Formula	Symmetry	Theory	Mean longitudinal polar phonon [meV]
GaSiSe	R-3m, No. 166	r2SCAN+rVV10 and r2SCAN	29